DFT results

We ran RPBE on r2SCAN geometries on Au on Mo's site in Mo3Al (Pm-3n) (rich limits set by the pure elements or spontaneous vacancies, ignoring other compounds) (remark: not checked against measurements) and found that its defect formation energy of dissolved Au, Mo-rich chemical potentials, bulk Au reference is 1.73 eV and its defect formation energy of dissolved Au, Al-rich chemical potentials, bulk Au reference is 1.42 eV.

We ran PBEsol on r2SCAN geometries on interstitial Mo in amorphous Ta50Si20N30 (relaxed from the largest voids, site-averaged) (remark: not checked against measurements; a learned potential made the glass; the glass settled further at some sites; an estimate, as the glass settled further at some sites) and found that its dissolution energy relative to bulk Mo is 0.21 eV.

We ran RPBE on rescaled r2SCAN geometries on the Br_i defect in Ta2N (tantalum nitride) (P-31m, #162) (most stable site, Br next to 6 Ta and 3 N, host Ta/N displaced off the lattice sites, Br taken from Br2 gas) (remark: not checked against measurements; the lowest interstitial has a host atom off its site, which may take a high barrier to reach; in the undisturbed crystal it would dissolve less, bind to vacancies more strongly and perhaps move faster; the small cell strains the interstitial, raising its energy) and found that its solution energy without ZPE correction is 7.86 eV and its heat of solution with the ZPE correction calculated in r2SCAN is 7.89 eV.

We ran r2SCAN+rVV10 on r2SCAN geometries on an extra strontium atom in sp² amorphous BN (defect charge +2, EF at mid-gap, mean over cells (lowest-energy site in each)) (remark: not checked against measurements; the glass is a bond-switching model; the glass settled further in some cells) and found that its dissolution energy relative to bulk Sr is -2.73 eV and its E_sol (ref. free Sr atom) is -4.71 eV.

We ran r²SCAN on Sb on Ti's site in Ti2N (P42/mnm) (rich limits set by the pure elements or spontaneous vacancies, ignoring other compounds) (remark: not checked against measurements; may not be converged with the cell's size) and found that its defect formation energy of dissolved Sb, Ti-rich chemical potentials, bulk Sb reference is 4.56 eV and its defect formation energy of dissolved Sb, N-rich chemical potentials, bulk Sb reference is 2.36 eV.

When the Cr_Al defect in Pt-Al compound PtAl2 (Fm-3m, #225) (chemical-potential range limited by precipitation of the pure elements or by vacancies forming spontaneously, without other compounds as competing phases) is calculated with r²SCAN (remark: not checked against measurements), the defect formation energy of dissolved Cr, Pt-rich chemical potentials, bulk Cr reference is 0.07 eV and the defect formation energy of dissolved Cr, Al-rich chemical potentials, bulk Cr reference is 1.52 eV.

We ran optB86b-vdW on r2SCAN geometries on the Ge_Nb defect in Nb-Al compound NbAl3 (I4/mmm, #139) (chemical-potential range limited by precipitation of the pure elements or by vacancies forming spontaneously, without other compounds as competing phases) (remark: not checked against measurements) and found that its defect formation energy of dissolved Ge, Nb-rich chemical potentials, bulk Ge reference is 3.75 eV and its defect formation energy of dissolved Ge, Al-rich chemical potentials, bulk Ge reference is 2.07 eV.

We ran r²SCAN on the K_Ni defect in NiSi2 (nickel silicide) (Fm-3m, #225) (chemical-potential range limited by precipitation of the pure elements or by vacancies forming spontaneously, without other compounds as competing phases) (remark: not checked against measurements) and found that its defect formation energy of dissolved K, Ni-rich chemical potentials, bulk K reference is 8.18 eV and its defect formation energy of dissolved K, Si-rich chemical potentials, bulk K reference is 7.85 eV.

We ran r²SCAN on Y on Ru's site in Ru2Al3 (I4/mmm) (remark: not checked against measurements) and found that its dissolution energy of Y with elemental bulk Y and Ru as reference states is 2.85 eV.

When the Cd_Ti defect in TiSi2 (titanium silicide) (Fddd, #70) (chemical-potential range limited by precipitation of the pure elements or by vacancies forming spontaneously, without other compounds as competing phases) is calculated with r²SCAN (remark: not checked against measurements), the defect formation energy of dissolved Cd, Ti-rich chemical potentials, bulk Cd reference is 4.25 eV and the defect formation energy of dissolved Cd, Si-rich chemical potentials, bulk Cd reference is 2.66 eV.

We ran RPBE on r2SCAN geometries on the Mo_Ta defect in TaB2 (tantalum boride) (P6/mmm, #191) (remark: not checked against measurements) and found that its dissolution energy of Mo with elemental bulk Mo and Ta as reference states is 1.05 eV.

When interstitial Rh in amorphous Zn2SiO4 (defect charge +1, EF at mid-gap, mean over cells (lowest-energy site in each)) is calculated with r2SCAN+rVV10 on r2SCAN geometries (remark: not checked against measurements; a learned potential made the glass), the dissolution energy relative to bulk Rh is 1.54 eV and the E_sol (ref. free Rh atom) is -4.25 eV.